Formula & Space group & System & Theory & Remark & Result \\
\hline
tetragonal Ti3CuZn2 & No. 123 & neutral H in an interstitial position (H_i), periodic cell with 24 atoms & LDA & - & electronic DOS in a window of about ±0.4 eV centered on the Fermi energy 1.075 states/eV per atom \\
tetragonal Ag5Cu3 & No. 107 & (100) surface, 9.9-Å-thick slab & EAM (force field) & - & surface formation energy 1.02 J/m^2 \\
monoclinic SBN50 & No. 10 & - & HSE12s & doubtful: it includes the strain energy of another functional's geometry & energy relative to the composition-weighted average of BaNb2O6 and SrNb2O6 in their Pbam forms 3.723 meV atom⁻¹ \\
tetragonal Pd5ZnBi & No. 123 & Sb incorporated on the Bi sublattice (SbBi), 1 out of 4 & r2SCAN & - & a-axis lattice constant 3.957 angstrom; c lattice constant 7.557 angstrom; mean dopant–neighbour distance over the 8 closest atoms 2.705 angstrom; volumetric strain based on volume per atom -0.831 % \\